Relaxed structures from a DFT study of Be on Ga's site at the Sb core of the 90° Shockley partial in GaSb (F-43m)

They can include metastable forms and reference structures, such as a clean host or a free molecule. Learned potentials proposed many of the starting structures, and made any amorphous part.

The defect in the dipole's cell (BeGa287Sb288, charge +1), relaxed in r2SCAN:
576
Lattice="21.2393 -21.3152 0.0118 23.7565 21.3152 -0.032 0 0 17.3492" pbc="T T T"
Sb 22.112 -18.205 0.011
Ga 24.591 -17.308 0.012
Sb 16.963 -14.642 0.008
Sb 24.48 -14.65 0.008
Ga 19.47 -13.752 0.011
Ga 26.948 -13.717 0.003
Sb 11.88 -11.102 0.02
Sb 19.437 -11.087 0.008
Sb 26.916 -11.074 0
Ga 21.945 -10.206 0.005
Sb 29.429 -7.559 -0.004
Sb 21.981 -7.544 0.006
Ga 24.489 -6.654 0.002
Ga 31.921 -6.692 0.015
Ga 9.308 -6.623 0.016
Ga 16.979 -6.647 0
Sb 9.216 -3.954 0.018
Sb 17.105 -3.983 -0.005
Sb 24.613 -3.992 0.003
Sb 31.98 -4.044 0.014
Ga 4.148 -3.104 0.017
Ga 19.655 -3.108 0.001
Ga 27.125 -3.095 -0.004
Sb 20.014 -0.458 0.001
Ga 1.221 0.45 0.029
Sb 22.863 3.105 -0.003
Sb 38.336 3.053 -0.01
Sb 15.524 3.232 0
Ga 33.118 3.872 0.018
Ga 25.39 4.008 -0.005
Ga 40.825 4.011 -0.014
Ga 18.002 4.055 0
Sb 33.105 6.576 0.015
Sb 18.072 6.69 0.006
Sb 25.509 6.668 -0.002
Ga 28.033 7.543 -0.001
Ga 35.624 7.515 -0.011
Ga 20.557 7.566 -0.003
Sb 13.123 10.183 -0.016
Sb 20.578 10.215 0.002
Sb 28.069 10.21 -0.002
Ga 15.61 11.047 0.026
Ga 23.066 11.109 -0.007
Ga 30.588 11.092 0.011
Sb 23.023 13.767 -0.011
Sb 30.559 13.766 -0.005
Ga 18.047 14.59 -0.02
Ga 25.518 14.656 -0.012
Sb 25.406 17.316 -0.02
Ga 20.389 18.185 -0.023
Sb 3.765 -0.446 0.096
Ga 8.595 0.433 0.08
Sb 15.58 13.683 0.067
Ga 34.471 -3.2 0.176
Ga 14.953 0.67 0.333
Sb 34.991 -0.607 0.54
Ga 12.661 0.66 1.337
Sb 37.589 -0.647 1.884
Sb 13.229 -3.86 2.005
Sb 11.878 3.151 2.026
Sb 30.625 -11.098 2.146
Ga 13.173 -6.552 2.095
Ga 15.857 -3.046 2.143
Sb 31.116 -0.5 2.115
Ga 26.286 0.459 2.093
Ga 42.489 0.467 2.123
Ga 7.031 4.056 2.122
Ga 14.293 4.142 2.133
Ga 9.416 7.588 2.101
Sb 21.643 17.293 2.144
Ga 24.116 18.194 2.145
Sb 18.375 -18.195 2.172
Ga 20.866 -17.296 2.18
Sb 20.741 -14.641 2.175
Sb 28.184 -14.62 2.153
Ga 15.647 -13.799 2.177
Ga 23.234 -13.756 2.173
Sb 15.647 -11.108 2.17
Sb 23.194 -11.099 2.17
Ga 33.126 -10.283 2.16
Ga 10.624 -10.168 2.191
Ga 18.168 -10.209 2.179
Ga 25.684 -10.203 2.172
Sb 33.113 -7.658 2.164
Sb 10.635 -7.467 2.18
Sb 18.21 -7.534 2.186
Sb 25.712 -7.55 2.17
Ga 20.736 -6.658 2.177
Ga 28.207 -6.672 2.161
Sb 5.455 -3.969 2.194
Sb 20.867 -3.992 2.184
Sb 28.306 -4.016 2.163
Ga 37.99 -3.255 2.157
Ga 30.801 -3.155 2.182
Ga 23.394 -3.093 2.168
Ga 7.966 -3.025 2.228
Sb 16.412 -0.428 2.243
Sb 23.734 -0.442 2.152
Ga 18.906 0.447 2.202
Ga 5.075 0.457 2.247
Sb 4.591 3.103 2.17
Sb 19.156 3.104 2.172
Sb 26.648 3.106 2.152
Ga 36.924 3.848 2.155
Ga 21.653 4 2.169
Ga 29.224 3.962 2.152
Sb 29.303 6.638 2.161
Sb 36.88 6.562 2.152
Sb 21.77 6.658 2.168
Sb 14.352 6.755 2.171
Ga 31.852 7.488 2.194
Ga 16.851 7.559 2.176
Ga 24.27 7.56 2.166
Sb 16.854 10.193 2.19
Sb 24.309 10.222 2.165
Sb 31.873 10.19 2.175
Ga 19.332 11.091 2.169
Ga 26.816 11.112 2.164
Sb 19.285 13.741 2.163
Sb 26.79 13.778 2.16
Ga 21.763 14.638 2.158
Ga 29.3 14.678 2.167
Sb 23.76 20.854 2.151
Ga 35.584 -6.795 2.269
Sb 34.287 2.995 2.281
Sb 35.546 -4.165 2.359
Sb 7.665 -0.361 2.413
Ga 33.592 0.403 2.545
Sb 12.67 -0.377 3.871
Ga 12.074 -2.976 4.226
Sb 41.209 -0.463 4.236
Ga 29.886 0.443 4.236
Ga 38.624 0.445 4.172
Ga 10.675 4.102 4.226
Sb 22.119 -18.203 4.347
Sb 16.962 -14.653 4.34
Sb 24.472 -14.654 4.342
Ga 19.471 -13.762 4.342
Ga 26.953 -13.767 4.337
Sb 19.441 -11.099 4.341
Sb 26.902 -11.12 4.336
Ga 29.385 -10.252 4.321
Ga 14.391 -10.162 4.328
Ga 21.948 -10.215 4.339
Sb 21.986 -7.554 4.338
Sb 29.38 -7.619 4.33
Sb 14.41 -7.466 4.303
Ga 31.881 -6.846 4.333
Ga 24.488 -6.656 4.336
Sb 31.882 -4.23 4.33
Sb 24.612 -3.998 4.333
Ga 19.622 -3.085 4.349
Ga 27.118 -3.106 4.328
Sb 3.749 -0.458 4.35
Sb 27.394 -0.452 4.302
Ga 1.237 0.458 4.323
Sb 15.444 3.103 4.279
Sb 22.878 3.106 4.334
Sb 38.309 3.093 4.313
Sb 8.202 3.225 4.324
Ga 17.931 3.984 4.334
Ga 25.407 4.004 4.323
Ga 40.831 4 4.303
Sb 18.041 6.64 4.343
Sb 10.653 6.733 4.256
Sb 25.524 6.67 4.328
Ga 20.531 7.534 4.334
Ga 35.63 7.501 4.331
Ga 13.129 7.598 4.338
Ga 28.049 7.557 4.326
Sb 13.117 10.222 4.341
Sb 20.563 10.189 4.332
Sb 28.094 10.233 4.328
Ga 23.052 11.093 4.333
Ga 30.618 11.136 4.334
Sb 23.011 13.752 4.328
Sb 30.623 13.828 4.327
Ga 18.049 14.601 4.342
Ga 25.505 14.641 4.325
Sb 25.382 17.3 4.316
Ga 20.4 18.202 4.308
Ga 24.597 -17.305 4.35
Sb 11.881 -11.111 4.353
Ga 16.955 -6.609 4.351
Ga 9.39 -6.504 4.357
Sb 39.204 -4.066 4.351
Sb 17.048 -3.934 4.362
Sb 9.411 -3.79 4.359
Ga 4.116 -3.119 4.35
Sb 19.994 -0.437 4.423
Ga 15.155 0.431 4.392
Ga 22.546 0.454 4.359
Sb 30.444 3.06 4.354
Sb 33.095 6.585 4.403
Ga 15.618 11.038 4.365
Sb 15.596 13.666 4.401
Ga 34.293 -3.285 4.539
Ga 33.068 3.886 4.458
Ga 8.782 0.656 4.681
Sb 33.812 -0.691 5.039
Ga 11.067 0.645 5.691
Sb 31.165 -0.668 6.259
Sb 37.662 -0.505 6.424
Ga 42.479 0.455 6.409
Sb 11.825 3.135 6.374
Ga 9.425 7.574 6.444
Sb 18.351 -18.204 6.51
Ga 20.849 -17.309 6.515
Sb 20.73 -14.65 6.516
Sb 28.182 -14.612 6.522
Ga 23.226 -13.768 6.514
Ga 15.697 -13.747 6.509
Sb 15.67 -11.074 6.494
Sb 23.184 -11.109 6.511
Sb 30.628 -11.103 6.488
Ga 33.117 -10.251 6.522
Ga 10.626 -10.173 6.522
Ga 18.189 -10.198 6.507
Ga 25.674 -10.219 6.502
Sb 25.695 -7.568 6.506
Sb 33.107 -7.625 6.53
Sb 10.635 -7.475 6.522
Sb 18.227 -7.533 6.503
Ga 20.751 -6.657 6.505
Ga 28.19 -6.709 6.502
Ga 13.168 -6.555 6.492
Sb 28.257 -4.064 6.505
Sb 5.428 -4.002 6.51
Sb 20.881 -3.997 6.503
Sb 13.218 -3.861 6.479
Ga 30.749 -3.268 6.481
Ga 37.958 -3.169 6.505
Ga 23.408 -3.099 6.504
Ga 7.927 -3.05 6.507
Sb 23.762 -0.45 6.517
Ga 26.275 0.475 6.497
Sb 4.589 3.117 6.509
Sb 19.133 3.093 6.508
Sb 26.628 3.12 6.504
Ga 14.309 4.004 6.464
Ga 21.645 3.988 6.498
Ga 29.182 3.999 6.496
Ga 37.037 3.981 6.524
Ga 7.041 4.067 6.52
Sb 14.331 6.654 6.486
Sb 21.764 6.651 6.503
Sb 29.289 6.665 6.506
Sb 36.946 6.652 6.501
Ga 16.819 7.527 6.511
Ga 24.269 7.545 6.497
Ga 31.827 7.535 6.541
Sb 16.842 10.171 6.532
Sb 24.306 10.208 6.499
Sb 31.864 10.219 6.515
Ga 19.327 11.061 6.502
Ga 26.814 11.094 6.497
Sb 19.295 13.708 6.496
Sb 26.778 13.76 6.492
Ga 21.762 14.643 6.494
Ga 29.286 14.649 6.491
Sb 21.649 17.304 6.482
Ga 24.124 18.205 6.484
Sb 23.789 20.869 6.459
Ga 35.596 -6.799 6.58
Ga 15.812 -3.009 6.553
Sb 7.332 -0.432 6.613
Ga 4.85 0.454 6.555
Ga 18.68 0.451 6.582
Sb 34.518 3.054 6.638
Sb 35.562 -4.17 6.651
Sb 16.077 -0.348 6.736
Ga 35.233 0.478 6.945
Sb 11.063 -0.412 8.205
Ga 38.895 0.432 8.548
Sb 14.443 -7.515 8.639
Ga 11.719 -3.007 8.553
Sb 27.57 -0.456 8.6
Sb 41.38 -0.467 8.62
Ga 30.166 0.444 8.558
Sb 30.484 3.089 8.64
Ga 10.69 4.084 8.559
Sb 10.645 6.713 8.611
Sb 22.111 -18.206 8.687
Ga 24.59 -17.309 8.687
Sb 24.479 -14.65 8.683
Sb 16.966 -14.639 8.685
Ga 19.473 -13.751 8.687
Ga 26.948 -13.717 8.677
Sb 11.881 -11.1 8.696
Sb 19.438 -11.086 8.683
Sb 26.915 -11.075 8.675
Ga 14.402 -10.195 8.668
Ga 21.947 -10.205 8.68
Ga 29.409 -10.208 8.657
Sb 29.426 -7.562 8.671
Sb 21.982 -7.543 8.682
Ga 24.49 -6.654 8.678
Ga 31.919 -6.698 8.692
Ga 9.308 -6.623 8.691
Ga 16.98 -6.646 8.675
Sb 39.2 -4.099 8.652
Sb 9.215 -3.954 8.692
Sb 17.105 -3.982 8.67
Sb 24.615 -3.992 8.679
Sb 31.968 -4.048 8.695
Ga 4.147 -3.104 8.691
Ga 19.656 -3.107 8.676
Ga 27.127 -3.096 8.672
Sb 20.016 -0.458 8.676
Ga 1.218 0.449 8.705
Ga 22.532 0.458 8.66
Sb 8.266 3.111 8.659
Sb 22.865 3.106 8.673
Sb 38.343 3.059 8.681
Sb 15.524 3.232 8.674
Ga 25.393 4.008 8.673
Ga 40.837 4.014 8.664
Ga 18.002 4.056 8.674
Sb 33.102 6.595 8.701
Sb 18.072 6.691 8.68
Sb 25.509 6.668 8.674
Ga 28.033 7.543 8.678
Ga 35.63 7.517 8.672
Ga 13.133 7.555 8.651
Ga 20.557 7.567 8.672
Sb 13.123 10.184 8.66
Sb 20.577 10.216 8.677
Sb 28.069 10.21 8.673
Ga 15.609 11.049 8.701
Ga 23.066 11.109 8.667
Ga 30.589 11.091 8.689
Sb 15.579 13.687 8.745
Sb 23.023 13.768 8.663
Sb 30.559 13.765 8.67
Ga 18.053 14.576 8.658
Ga 25.518 14.656 8.662
Sb 25.404 17.317 8.655
Ga 20.397 18.182 8.655
Sb 3.762 -0.447 8.771
Ga 8.594 0.433 8.754
Ga 33.088 3.898 8.759
Ga 34.47 -3.254 8.87
Ga 14.952 0.671 9.007
Sb 34.982 -0.675 9.385
Ga 12.66 0.66 10.011
Sb 37.624 -0.656 10.596
Sb 13.229 -3.86 10.68
Sb 11.878 3.151 10.7
Sb 28.184 -14.619 10.828
Ga 23.235 -13.756 10.848
Sb 15.647 -11.108 10.846
Sb 23.194 -11.098 10.845
Sb 30.625 -11.098 10.821
Ga 33.126 -10.282 10.836
Ga 25.684 -10.202 10.847
Sb 33.112 -7.656 10.843
Sb 25.713 -7.549 10.845
Ga 28.208 -6.671 10.838
Ga 13.173 -6.552 10.771
Sb 28.307 -4.016 10.84
Ga 37.997 -3.271 10.842
Ga 23.396 -3.093 10.844
Ga 15.857 -3.046 10.817
Sb 31.132 -0.501 10.813
Sb 23.739 -0.442 10.826
Ga 26.294 0.458 10.772
Ga 42.494 0.467 10.819
Sb 4.591 3.103 10.845
Sb 19.156 3.105 10.846
Sb 26.651 3.106 10.83
Ga 21.653 4.001 10.843
Ga 29.227 3.961 10.846
Ga 7.03 4.056 10.796
Ga 14.292 4.142 10.807
Sb 29.304 6.638 10.839
Sb 36.882 6.56 10.834
Sb 21.77 6.659 10.842
Sb 14.353 6.754 10.845
Ga 9.416 7.588 10.776
Ga 16.851 7.559 10.849
Ga 24.27 7.56 10.841
Sb 24.309 10.222 10.84
Ga 19.332 11.091 10.846
Ga 26.816 11.113 10.839
Sb 19.286 13.74 10.846
Sb 26.789 13.779 10.834
Ga 21.764 14.637 10.834
Ga 29.299 14.678 10.841
Sb 21.645 17.292 10.825
Ga 24.117 18.194 10.822
Sb 23.763 20.854 10.832
Sb 18.376 -18.195 10.855
Ga 20.867 -17.295 10.856
Sb 20.741 -14.641 10.852
Ga 15.648 -13.799 10.855
Ga 10.624 -10.167 10.869
Ga 18.169 -10.209 10.854
Sb 10.635 -7.467 10.855
Sb 18.21 -7.534 10.86
Ga 20.737 -6.657 10.852
Sb 5.455 -3.969 10.868
Sb 20.868 -3.991 10.859
Ga 30.802 -3.154 10.871
Ga 7.965 -3.025 10.902
Sb 16.412 -0.428 10.917
Ga 18.905 0.448 10.876
Ga 5.075 0.457 10.921
Ga 36.927 3.845 10.851
Ga 31.852 7.49 10.89
Sb 16.854 10.193 10.864
Sb 31.873 10.19 10.856
Ga 35.586 -6.801 10.954
Sb 34.292 2.992 10.984
Sb 35.55 -4.171 11.068
Sb 7.665 -0.361 11.087
Ga 33.583 0.412 11.366
Sb 12.67 -0.377 12.545
Ga 12.074 -2.976 12.9
Sb 41.201 -0.465 12.923
Ga 29.894 0.446 12.93
Ga 38.612 0.429 12.92
Ga 10.675 4.102 12.9
Sb 10.653 6.733 12.931
Sb 22.12 -18.202 13.024
Ga 24.598 -17.304 13.025
Sb 16.96 -14.655 13.018
Sb 24.474 -14.652 13.017
Ga 19.469 -13.763 13.018
Ga 26.955 -13.765 13.012
Sb 11.881 -11.113 13.029
Sb 19.44 -11.1 13.016
Sb 26.904 -11.117 13.01
Ga 14.389 -10.163 13.004
Ga 21.947 -10.215 13.014
Ga 29.388 -10.247 12.996
Sb 21.986 -7.554 13.013
Sb 29.385 -7.613 13.006
Sb 14.41 -7.467 12.978
Ga 31.885 -6.832 13.011
Ga 24.488 -6.655 13.011
Ga 16.954 -6.609 13.026
Ga 9.389 -6.503 13.032
Sb 31.896 -4.216 13.014
Sb 39.2 -4.058 13.046
Sb 24.612 -3.997 13.008
Sb 17.048 -3.935 13.036
Sb 9.411 -3.79 13.033
Ga 4.117 -3.118 13.025
Ga 19.621 -3.085 13.023
Ga 27.118 -3.105 13.006
Sb 3.752 -0.457 13.025
Sb 27.401 -0.452 12.981
Ga 1.241 0.459 13.001
Ga 22.546 0.454 13.032
Sb 15.443 3.103 12.953
Sb 22.877 3.106 13.008
Sb 30.465 3.06 13.037
Sb 38.307 3.083 13.006
Sb 8.202 3.224 12.998
Ga 17.93 3.984 13.008
Ga 25.406 4.004 12.999
Ga 40.823 3.998 12.982
Sb 18.041 6.64 13.017
Sb 25.523 6.67 13.003
Ga 20.531 7.533 13.009
Ga 35.625 7.499 13.014
Ga 13.129 7.597 13.012
Ga 28.049 7.557 13.003
Sb 13.117 10.221 13.016
Sb 20.563 10.188 13.009
Sb 28.093 10.233 13.003
Ga 15.621 11.033 13.041
Ga 23.052 11.093 13.008
Ga 30.617 11.138 13.012
Sb 23.012 13.752 13.004
Sb 30.623 13.83 13.002
Ga 18.048 14.609 13.024
Ga 25.505 14.641 13
Sb 25.383 17.3 12.992
Ga 20.398 18.201 12.988
Sb 19.994 -0.437 13.096
Ga 15.155 0.431 13.066
Sb 33.099 6.566 13.086
Sb 15.599 13.66 13.082
Ga 34.293 -3.23 13.235
Ga 33.113 3.861 13.203
Ga 8.782 0.656 13.355
Sb 33.893 -0.644 13.851
Ga 11.067 0.645 14.365
Sb 31.185 -0.662 14.946
Sb 11.825 3.135 15.049
Sb 37.499 -0.471 15.113
Ga 42.481 0.454 15.086
Ga 14.31 4.004 15.138
Ga 9.425 7.574 15.119
Sb 23.791 20.869 15.135
Sb 18.351 -18.205 15.186
Ga 20.847 -17.309 15.19
Sb 20.73 -14.65 15.191
Sb 28.182 -14.612 15.197
Ga 15.682 -13.758 15.184
Ga 23.226 -13.768 15.189
Sb 15.665 -11.081 15.169
Sb 23.184 -11.109 15.186
Sb 30.627 -11.103 15.162
Ga 33.116 -10.252 15.196
Ga 10.624 -10.173 15.197
Ga 18.184 -10.202 15.182
Ga 25.674 -10.218 15.177
Sb 25.696 -7.567 15.181
Sb 33.108 -7.626 15.205
Sb 10.635 -7.474 15.196
Sb 18.225 -7.536 15.177
Ga 20.748 -6.659 15.18
Ga 28.19 -6.705 15.177
Ga 13.168 -6.556 15.166
Sb 28.26 -4.061 15.18
Sb 5.429 -4.001 15.185
Sb 20.879 -3.998 15.177
Sb 13.218 -3.861 15.153
Ga 30.75 -3.257 15.16
Ga 23.406 -3.1 15.179
Ga 37.935 -3.111 15.178
Ga 7.928 -3.049 15.181
Ga 15.811 -3.009 15.228
Sb 23.758 -0.451 15.189
Ga 4.853 0.455 15.23
Ga 26.269 0.475 15.17
Sb 4.59 3.117 15.184
Sb 19.132 3.093 15.182
Sb 26.629 3.12 15.178
Ga 21.644 3.987 15.172
Ga 29.185 3.994 15.17
Ga 36.977 3.95 15.2
Ga 7.042 4.067 15.194
Sb 36.935 6.629 15.176
Sb 14.332 6.654 15.161
Sb 21.764 6.65 15.177
Sb 29.291 6.662 15.18
Ga 16.82 7.525 15.186
Ga 24.269 7.545 15.171
Ga 31.831 7.534 15.215
Sb 16.843 10.167 15.208
Sb 24.306 10.208 15.174
Sb 31.864 10.218 15.189
Ga 19.327 11.062 15.178
Ga 26.813 11.094 15.172
Sb 19.295 13.71 15.174
Sb 26.779 13.76 15.167
Ga 21.762 14.644 15.169
Ga 29.286 14.651 15.165
Sb 21.649 17.303 15.16
Ga 24.124 18.205 15.16
Ga 35.595 -6.798 15.255
Sb 35.561 -4.176 15.326
Sb 7.334 -0.432 15.288
Ga 18.68 0.45 15.255
Sb 34.532 2.868 15.317
Sb 16.077 -0.348 15.41
Be 35.226 0.444 15.593
Sb 11.064 -0.412 16.88
Ga 11.72 -3.007 17.227
Ga 30.148 0.445 17.21
Ga 38.863 0.419 17.178
Ga 10.691 4.084 17.233
Ga 14.4 -10.197 17.341
Ga 29.41 -10.205 17.33
Sb 14.443 -7.516 17.313
Sb 39.187 -4.083 17.313
Sb 27.558 -0.454 17.274
Sb 41.358 -0.467 17.282
Ga 22.529 0.457 17.333
Sb 8.266 3.111 17.334
Sb 30.493 3.087 17.308
Sb 10.645 6.713 17.286
Ga 13.133 7.554 17.325
